DFT results

TeSe2 (P2_1); r2SCAN+rVV10 (remark: without LO-TO splitting); maximum zone-center phonon frequency (no LO-TO splitting) 223 cm⁻¹